Nb3Al2C [P4132] was studied in r2SCAN+rVV10, where its incompressibility equals 202 GPa. Within r2SCAN+rVV10, alpha-gallium oxyhydroxide is found to have a total magnetic moment per atom of 0.00 μB/atom. The (131) surface of Na2LiYIn2S6 [C2/m] (against: water) was studied in HSE06, as a correction to r2SCAN, where its IP (HSE06) equals 6.07 eV and its HSE06 electron affinity equals 2.99 eV. A (331)-oriented surface of cubic ScTiPd2 [#225] was studied in r²SCAN, where its electron work function equals 3.51 eV. Within r2SCAN+D4, PoTe2 [P-3m1] is found to have an E_form of -0.02 eV/atom. The (011) surface of AgAlO2 [Pna21] was studied in r²SCAN, where its γ_surf equals 1.26 J/m2. rhombohedral CdSnTe2 [#160] was studied in HSE06+D3, where its E_form equals -0.30 eV/atom. PdBi2 [I4/mmm] was studied in r²SCAN, where its elastic shear modulus equals 13 GPa and its Young modulus equals 37 GPa. cubic LiRuGaSn [#216] was studied in r2SCAN+rVV10, where its ρ_calc equals 8.08 g cm⁻³, its energy relative to competing phases equals 135 meV/atom, its cohesive energy of the solid equals 3.94 eV/atom and its D(EF) equals 0.57 per eV per atom. hexagonal SrPd7 [#194] was studied in r²SCAN, where its ρ_calc equals 10.50 g cm⁻³, its cohesive energy of the solid equals 3.97 eV/atom and its D(EF) equals 1.237 per eV per atom. Within r²SCAN, rhombohedral Hf3Zr2Hg2C2N2 [#166] is found to have an E_form of -1.19 eV/atom. Within r²SCAN, a (-131)-oriented surface of triclinic Li2CaMo6Se8 [#1] is found to have a γ_surf of 0.51 J/m2. Within r²SCAN, orthorhombic LaCuZn [#62] is found to have an incompressibility of 60 GPa. rhombohedral Sn3Se4 [#166] was studied in r2SCAN+rVV10, where its elongation of the equilibrium crystal shape equals 1, its equilibrium crystal shape (ECS) flatness equals 2.07, its fraction of the Wulff shape covered by the predominant {hkl} family equals 39 %, its mean surface energy of the equilibrium morphology equals 0.27 J/m2, its formation energy E_f of 5 nm NPs equals -0.361 eV/atom and its sphericity Ψ of the equilibrium particle shape equals 0.85. PaCoSi [Pnma] was studied in r²SCAN, where its rms Fermi velocity equals 1.58 10⁵ m/s, its plasma energy along the a direction equals 0.62 eV, its b-axis plasma frequency equals 0.50 eV and its ħω_p,c equals 0.73 eV. A (010)-oriented surface of orthorhombic Ni2Pt7Zn7Ga2 [#65] (non-spin-polarized) was studied in r²SCAN, where its electron work function equals 4.75 eV. Within r²SCAN, tetragonal Cs2Br [#136] is found to have an average volume per atom of 68.4 Å^3/atom. triclinic SbB7O12 [#2] was studied in r²SCAN, where its E_form equals -2.38 eV/atom. Within r²SCAN, Y4Ru3Pt9 [Pm-3m] (remark: the magnetic order is undecided) is found to have a largest local moment of 0.42 Bohr magnetons, a saturation magnetisation μ_0M_s of 0.00 T, a Fermi-level spin polarization magnitude of 0.00 % and a magnetic energy difference ΔE = E_other − EFM (lowest-energy other order) of -3 meV per magnetic atom. Within r2SCAN+rVV10, monoclinic CsMgSiTe3 [#14] is found to have an average volume per atom of 37.0 Å^3/atom. Within r2SCAN+rVV10, HfWMoC2N2H2 [P3m1] is found to have an average volume per atom of 9.5 Å^3/atom. Ni replacing Cu (Ni(Cu)) in tetragonal CuZn2AlS4 [#121] was studied in the study of a defect (r2SCAN, along one configuration coordinate), where its room-temperature linewidth of the acceptor emission band equals 0.29 eV and its Huang-Rhys factor of the defect equals 7.3. A (211)-oriented surface of tetragonal ZnBeSiO4 [#82] was studied in r²SCAN (remark: may be polar), where its γ_surf equals 1.62 J/m2. A (12-32)-oriented surface of rhombohedral TiVMoN3 [#146] was studied in GGA-PBEsol, where its γ_surf equals 3.22 J/m2. Within GGA-PBEsol, tetragonal Na9O3(PO4) [#115] is found to have a ρ_calc of 2.13 g cm⁻³. Within LDA, cubic LaPt4Hg [#216] is found to have an E_form of -0.79 eV/atom. Within HSE06, triclinic In2SiO5 [#2] is found to have a calculated smallest direct gap of 4.19 eV and a calculated band gap with SOC of 4.11 eV. The (101) surface of MnSi2 [I4/mmm] was studied in r²SCAN, where its electron work function equals 4.95 eV. cubic MnPdTe [#216] was studied in r²SCAN, where its average volume per atom equals 20.9 Å^3/atom. tetragonal AcOCl (actinium oxychloride) [#129] was studied in HSE06, where its calculated Eg equals 5.79 eV. Within the study of adsorption in HSE06+D4 (starting from r2SCAN's structures), a (010)-oriented surface of orthorhombic VO (vanadium monoxide) [#59] is found to have a HSE06-D4 adsorption energy of CO of -1.23 eV, a HSE06-D4 adsorption energy of H2O of -0.70 eV and an E_ads(CO) − E_ads(H2O) (HSE06+D4) of -0.53 eV. Within r²SCAN, cubic HfIr3 [#221] is found to have an E_form of -0.87 eV/atom.